First-principles data

fluorinated α-phase Al2O3(0001) with 10.2 F per square nanometre, ligand transfer F* + NbCl5 → Cl* + NbFCl4, which hands Cl to a top Al atom (originally bonded to 2 O and 2 F), simulation cell with a 1.37 nm² cross-section parallel to the surface / r²SCAN+rVV10 (remark: the starting site has a lower form) / bond distance of the new Cl–Al bond in the final state: 2.06 Å
amorphous InGaZnO4 with 6.9 OH/nm², band of the Ga-O stretch of OH bonded to Ga (one mode per cell) at the reacting site after the step O-H* + Si(OEt)4 → O-Si(OEt)3* + EtOH, cell covering 1.2 square nanometres / DFT-PBEsol (remark: not checked against measurements; one small patch, and a learned potential made the glass; the product may have lower forms; rough, from few k-points) / per-cell infrared absorption intensity summed over x and y in the surface plane: 77 km/mol
wurtzite GaN in P63mc, Li on Ga's site next to interstitial H, charge 0, spin 1/2, about Cs symmetry / PBEsol on HSE06 geometries / summed spin population Σρ(Ga): 0.00 electrons / summed spin population Σρ(H): 0.00 electrons / summed spin population Σρ(Li): 0.02 electrons / summed spin population Σρ(N): 0.97 electrons
polar orthorhombic HfO2 in Pca2_1, No. 29, vacancy-silicon pair (V(O)–Si(Hf)), C1-symmetric defect at the 4-fold O site, q = +1 / RPBE at r²SCAN's lattice / interatomic distance d_Si–O from the defect Si, averaged over 3 adjacent O atoms: 1.785 Å
antimonselite (Sb2Se3), substitutional silicon impurity at the selenium site (Si(Se)), 4c Wyckoff site, 3 Sb neighbors, mean distance 2.87 Å / r²SCAN+rVV10 / Bader charge of the Si atom in charge state +4: 1.47 e / Bader charge of the Si atom in charge state +2: 0.82 e / Bader charge of the Si atom in charge state 0: 0.27 e / Bader charge of the Si atom in charge state -2: -0.21 e
a-InZnO (In:Zn = 5:1), In atom (bonded to 6 O; 3.80 Å from the defect) at interstitial H (charge -1; as a hydroxyl; nearest metals Zn at 2.4 Å, Zn at 2.4 Å, Zn at 2.5 Å, In at 2.5 Å and In at 3.1 Å) / DFT (r2SCAN) (remark: such values missed their lab check, which had only other elements; a learned potential made the glass; metals trap two of the electrons, and in HSE06 such forms are almost never as stable as charge +1; includes a lasting rearrangement of the glass) / ¹¹⁵In nuclear quadrupole coupling constant (C_Q): -132 MHz / asymmetry ηQ of the quadrupole coupling tensor: 0.50
clean GaAs(110), C atom (bonded to 3 H and Al, and to Ga of the surface) of intact adsorbed AlMe3, surface coverage 0.74 nm⁻² / r²SCAN ΔSCF on r²SCAN+rVV10 geometries (remark: its lab check passed, but had no case like this) / binding energy Eb of the carbon 1s level with respect to the vacuum level of the surface without adsorbates (calibrated to one measured line): 288.95 eV
4H-SiC in P6_3mc, No. 186, substitutional rhodium impurity at the silicon site (Rh(Si)), 4H polytype, charge -2, spin 3/2, on the hexagonal site of Si, about C3v symmetry, nucleus: Si with 4 C at 1.83 to 1.90 Å, 3.08 Å from the atom with the most spin, mean of 3 alike / hybrid DFT (HSE06) (remark: the isotropic part lacks core polarization) / ²⁹Si isotropic hyperfine coupling constant: -3.31 MHz / axial component b of the ²⁹Si hyperfine tensor (A∥ = a + 2b): 0.18 MHz